BaAg2SnF8 [P2/m, monoclinic], 119Sn nuclear gamma resonance (NGR) spectrum by r2SCAN => chemical isomer shift of tin relative to SnO2 or CaSnO3 -0.22 mm/s, Sn quadrupole splitting -0.71 mm/s, main component Vzz of the EFG tensor at Sn 8.48 ×10²¹ V/m², tin electric field gradient (EFG) asymmetry parameter 0.22
PbSnCl4 [P2_1/c, monoclinic], 119Sn nuclear gamma resonance (NGR) spectrum by r²SCAN+rVV10 => chemical isomer shift of tin relative to SnO2 or CaSnO3 4.34 mm/s, Sn quadrupole splitting -0.31 mm/s, main component Vzz of the EFG tensor at Sn 3.67 ×10²¹ V/m², tin electric field gradient (EFG) asymmetry parameter 0.15
Ca5Ag4Sn [P4/mmm], 119Sn Mössbauer spectrum by r2SCAN => chemical isomer shift of tin relative to SnO2 or CaSnO3 2.20 mm/s, Sn quadrupole splitting 1.31 mm/s, main component Vzz of the EFG tensor at Sn -15.8 ×10²¹ V/m², tin electric field gradient (EFG) asymmetry parameter 0.00
LaAuSn [P6_3/mmc, hexagonal], 119Sn nuclear gamma resonance (NGR) spectrum by r2SCAN => chemical isomer shift of tin relative to SnO2 or CaSnO3 1.70 mm/s, Sn quadrupole splitting 0.72 mm/s, main component Vzz of the EFG tensor at Sn -8.73 ×10²¹ V/m², tin electric field gradient (EFG) asymmetry parameter 0.00
SnBiAs2 [R-3m, rhombohedral], 119Sn nuclear gamma resonance (NGR) spectrum by r²SCAN+rVV10 => chemical isomer shift of tin relative to SnO2 or CaSnO3 2.49 mm/s, Sn quadrupole splitting -0.06 mm/s, main component Vzz of the EFG tensor at Sn 0.78 ×10²¹ V/m², tin electric field gradient (EFG) asymmetry parameter 0.00
Mg2Ir5SnSi2 [P4/mbm, tetragonal], 119Sn nuclear gamma resonance (NGR) spectrum by r2SCAN => chemical isomer shift of tin relative to SnO2 or CaSnO3 1.28 mm/s, Sn quadrupole splitting -0.32 mm/s, main component Vzz of the EFG tensor at Sn 3.89 ×10²¹ V/m², tin electric field gradient (EFG) asymmetry parameter 0.00
HgSn2Br6 [C2/m, monoclinic], 119Sn nuclear gamma resonance (NGR) spectrum by r²SCAN+rVV10 => chemical isomer shift of tin relative to SnO2 or CaSnO3 3.92 mm/s, Sn quadrupole splitting 0.62 mm/s, main component Vzz of the EFG tensor at Sn -7.17 ×10²¹ V/m², tin electric field gradient (EFG) asymmetry parameter 0.51
Ti2AuSn [P4/mmm, tetragonal], 119Sn nuclear gamma resonance (NGR) spectrum by r2SCAN => chemical isomer shift of tin relative to SnO2 or CaSnO3 1.59 mm/s, Sn quadrupole splitting 1.28 mm/s, main component Vzz of the EFG tensor at Sn -15.5 ×10²¹ V/m², tin electric field gradient (EFG) asymmetry parameter 0.00
wurtz-stannite Li2CdSnS4, 119Sn nuclear gamma resonance (NGR) spectrum by r2SCAN => chemical isomer shift of tin relative to SnO2 or CaSnO3 1.27 mm/s, Sn quadrupole splitting 0.04 mm/s, main component Vzz of the EFG tensor at Sn -0.47 ×10²¹ V/m², tin electric field gradient (EFG) asymmetry parameter 0.61
NpSnCl6 [R-3, rhombohedral], 119Sn nuclear gamma resonance (NGR) spectrum by r2SCAN => chemical isomer shift of tin relative to SnO2 or CaSnO3 4.31 mm/s, Sn quadrupole splitting 0.03 mm/s, main component Vzz of the EFG tensor at Sn -0.34 ×10²¹ V/m², tin electric field gradient (EFG) asymmetry parameter 0.00
Rb2SrSnBr6 [P21/c], 119Sn Mössbauer spectrum by r²SCAN+rVV10 => chemical isomer shift of tin relative to SnO2 or CaSnO3 4.26 mm/s, Sn quadrupole splitting -0.11 mm/s, main component Vzz of the EFG tensor at Sn 1.27 ×10²¹ V/m², tin electric field gradient (EFG) asymmetry parameter 0.39
AgGaSn [P4/nmm], 119Sn Mössbauer spectrum by r2SCAN => chemical isomer shift of tin relative to SnO2 or CaSnO3 2.71 mm/s, Sn quadrupole splitting 0.44 mm/s, main component Vzz of the EFG tensor at Sn -5.27 ×10²¹ V/m², tin electric field gradient (EFG) asymmetry parameter 0.00
KTlSn2Cl6 [C2/c, monoclinic], 119Sn nuclear gamma resonance (NGR) spectrum by r²SCAN+rVV10 => chemical isomer shift of tin relative to SnO2 or CaSnO3 3.80 mm/s, Sn quadrupole splitting 0.87 mm/s, main component Vzz of the EFG tensor at Sn -9.81 ×10²¹ V/m², tin electric field gradient (EFG) asymmetry parameter 0.66
NaSnBrF2 [P2_1/m, monoclinic], 119Sn nuclear gamma resonance (NGR) spectrum by r2SCAN => chemical isomer shift of tin relative to SnO2 or CaSnO3 3.82 mm/s, Sn quadrupole splitting 1.44 mm/s, main component Vzz of the EFG tensor at Sn -17.3 ×10²¹ V/m², tin electric field gradient (EFG) asymmetry parameter 0.18
Rb2SrSn2Te4 [C2/m, monoclinic], 119Sn nuclear gamma resonance (NGR) spectrum by r²SCAN+rVV10 => chemical isomer shift of tin relative to SnO2 or CaSnO3 2.89 mm/s, Sn quadrupole splitting 0.72 mm/s, main component Vzz of the EFG tensor at Sn -8.57 ×10²¹ V/m², tin electric field gradient (EFG) asymmetry parameter 0.26
NaSnVCl6 [P-31c, trigonal], 119Sn nuclear gamma resonance (NGR) spectrum by r²SCAN+rVV10 => chemical isomer shift of tin relative to SnO2 or CaSnO3 4.34 mm/s, Sn quadrupole splitting -0.01 mm/s, main component Vzz of the EFG tensor at Sn 0.069 ×10²¹ V/m², tin electric field gradient (EFG) asymmetry parameter 0.00
CaPtGaSn [Cmc2_1, orthorhombic], 119Sn nuclear gamma resonance (NGR) spectrum by r2SCAN => chemical isomer shift of tin relative to SnO2 or CaSnO3 1.82 mm/s, Sn quadrupole splitting -0.62 mm/s, main component Vzz of the EFG tensor at Sn 7.33 ×10²¹ V/m², tin electric field gradient (EFG) asymmetry parameter 0.40
Ag7ZnGa2Sn2 [Cmmm], 119Sn Mössbauer spectrum by r2SCAN => chemical isomer shift of tin relative to SnO2 or CaSnO3 2.26 mm/s, Sn quadrupole splitting 0.18 mm/s, main component Vzz of the EFG tensor at Sn -2.05 ×10²¹ V/m², tin electric field gradient (EFG) asymmetry parameter 0.53
TlInSnBr6 [P312, trigonal], 119Sn nuclear gamma resonance (NGR) spectrum by r²SCAN+rVV10 => chemical isomer shift of tin relative to SnO2 or CaSnO3 4.27 mm/s, Sn quadrupole splitting -0.13 mm/s, main component Vzz of the EFG tensor at Sn 1.60 ×10²¹ V/m², tin electric field gradient (EFG) asymmetry parameter 0.00
TiRh8Sn2 [Immm], 119Sn Mössbauer spectrum by r2SCAN => chemical isomer shift of tin relative to SnO2 or CaSnO3 1.59 mm/s, Sn quadrupole splitting 0.90 mm/s, main component Vzz of the EFG tensor at Sn -10.8 ×10²¹ V/m², tin electric field gradient (EFG) asymmetry parameter 0.09
Ag3Bi3SnS8 [R-3m, rhombohedral], 119Sn nuclear gamma resonance (NGR) spectrum by r2SCAN => chemical isomer shift of tin relative to SnO2 or CaSnO3 1.17 mm/s, Sn quadrupole splitting 0.03 mm/s, main component Vzz of the EFG tensor at Sn -0.37 ×10²¹ V/m², tin electric field gradient (EFG) asymmetry parameter 0.00
Au2AgSn [Pmmn, orthorhombic], 119Sn nuclear gamma resonance (NGR) spectrum by r2SCAN => chemical isomer shift of tin relative to SnO2 or CaSnO3 2.36 mm/s, Sn quadrupole splitting 0.44 mm/s, main component Vzz of the EFG tensor at Sn -5.08 ×10²¹ V/m², tin electric field gradient (EFG) asymmetry parameter 0.47
SrAg5Sn2 [Immm, orthorhombic], 119Sn nuclear gamma resonance (NGR) spectrum by r2SCAN => chemical isomer shift of tin relative to SnO2 or CaSnO3 1.96 mm/s, Sn quadrupole splitting 0.65 mm/s, main component Vzz of the EFG tensor at Sn -7.58 ×10²¹ V/m², tin electric field gradient (EFG) asymmetry parameter 0.42
cubic perovskite strontium stannate, 119Sn nuclear gamma resonance (NGR) spectrum by r2SCAN => chemical isomer shift of tin relative to SnO2 or CaSnO3 -0.08 mm/s, Sn quadrupole splitting 0.00 mm/s